Computed values

With r²SCAN+D3(BJ), we obtain for PoCl in C2/m a lowest q = 0 optical phonon frequency ν_opt (minus sign if imaginary) of 31.26 1/cm.